the ordered Cd0.2Hg0.8S(1 0 0) surface (No. 119) (t_film = 6.4 Å) was studied in DFT (PBE), where its specific surface energy equals 0.23 J/m². Within hybrid DFT (HSE06), a sheet of BN (P-6m2) (3 layers) is found to have an ionization potential (IP) of 6.60 eV. the hexagonal cesium magnesium chloride(11-20) surface (t_film = 7.5 Å) was studied in DFT (PBE), where its mean NN distance equals 2.694 Å, its z_max − z_min of the slab's atomic positions equals 6.747 Å and its closest atom–atom distance equals 2.445 Å. Within DFT (PBE), the InGaAlAs3(11-20) surface (No. 156) (t_film = 8.2 Å) is found to have an ionization potential (IP) of 5.02 eV. F substituting for O in GeSiN2O (Cc) (1 in 6) was studied in HSE06@PBE, where its calculated max. energy gap near E_F equals 2.134 eV, its calculated electronic gap between occupied and empty levels equals 1.671 eV, its total spin magnetic moment of the cell equals 1 μB and its maximum site-projected spin moment equals 0.218 μB. Substitutional Al on the Ga site in InGaSe3 (No. 155) (1 of 6 replaced) was studied in PET-OMat-S (machine-learned potential), where its substitutional energy equals -0.95 eV. F substituting for N (next to 6 Ti) in HfTi2N3 (P-3m1) (1 in 12) was studied in DFT (PBEsol), where its substitutional energy equals -0.10 eV. Within rev-vdW-DF2, ordered TlSe0.5S0.5 (No. 46) is found to have a mean atomic volume of 28.1 Å³ per atom. the Ni2GaBi(0 1 0) surface (No. 26) (t_film = 18.0 Å) was studied in DFT (PBEsol), where its vacuum work function equals 4.29 eV. PtPdSe2S2 (No. 14) was studied in DFT (LDA), where its closest atom–atom distance equals 2.141 Å. Within HSEsol, the (11-20) surface of B3As2Sb (P3m1) (7.0 Å film) is found to have a calculated minimum vertical band gap of 1.414 eV. CuSn4 (Ccce) was studied in WC, where its mean atomic volume equals 23.9 Å³ per atom. PtSe2O5 (No. 15) was studied in DFT (LDA), where its electron effective mass m* equals 1.58 m0. Within PBE+D3, a neutral Sn monovacancy in ordered Sn0.5Ge0.5Se2 (No. 82) (+0.8% biaxial (001) strain, 30-atom supercell, elemental reference states) is found to have a defect formation enthalpy ΔH_f of 2.93 eV. The (1 0 1) surface of cupric oxide (CuO) (No. 131) (t_film = 5.1 Å) was studied in SevenNet-0 (machine-learned potential), where its specific surface energy equals 0.52 J/m². GaTeCl (No. 58) was studied in SCAN (remark: doubtful: it includes the strain energy of another functional's geometry), where its ΔE_f equals -0.82 eV per atom. Within rev-vdW-DF2, Zn3CdCl8 (R-3m) is found to have a mean atomic volume of 22.1 Å³ per atom. Sn8Ge4Pb3Si (P3m1) was studied in DFT (LDA), where its DOS within ~0.4 eV of E_F equals 0.231 states/eV per atom. Within DFT (PBEsol), substitutional Ga on the Zn site in LuNiZnIn (No. 216) (1 of 8 replaced) is found to have a lattice parameter along the a axis of 6.468 Å, an avg. dopant–NN distance (8 neighbors) of 2.820 Å and a change in average atomic volume of 0.274 %. Within DFT (LDA), the hexagonal diamond tin(10-10) surface (H-terminated 8.0 Å slab) is found to have an ionization potential (IP) of 4.55 eV. Within revPBE, the CoWP(0 0 1) surface (No. 62) (t_film = 6.7 Å) is found to have a calculated bandgap of 0.00 eV. Substitutional Bi on the Ge site in ilmenite-type manganese metagermanate (No. 148) (1 of 8 replaced) was studied in SCAN, where its total spin magnetic moment of the cell equals 0.991 μB and its maximum site-projected spin moment equals 4.392 μB. SnSiGe4N8 (No. 6) was studied in DFT (PBEsol), where its avg. distance from Sn to its 4 NNs equals 1.990 Å and its avg. distance from Si to its 4 NNs equals 1.788 Å. A two-dimensional structure of InSbTe3 (No. 160) (3 ML) was studied in PBE+D3(BJ) (remark: doubtful), where its vacuum work function equals 4.49 eV.